Q: What does r2SCAN give for BaCa3O4 [Cmmm]?
A: The static dielectric constant is 32.7.

Task: estimate the PBEsol result for SrAlGaSe4 [Ama2, No. 40] (constrained to the BaAlGaSe4 lattice).
Answer: static dielectric constant 11.3

Q: What does r2SCAN give for Cs2LiAlCl6 [Fm-3m]?
A: The static dielectric constant is 26.8.

Q: What does r2SCAN+D3(BJ) give for Mg2SnSiN4 [I-42m, No. 121] (uniaxial [100] strain of -4.5%)?
A: The static dielectric constant is 8.8.

Task: estimate the PBEsol result for Mg6S5Se [C2/m, No. 12].
Answer: static dielectric constant 15.6

Task: estimate the PBEsol result for AlInPSb [Cm] (remark: doubtful).
Answer: static dielectric constant 15.1

Q: What does r2SCAN give for MgAlInSe4 [Imma]?
A: The static dielectric constant is 12.3.

Q: What does PBEsol give for LuAuO2 [P6_3/mmc, No. 194]?
A: The static dielectric constant is 12.4.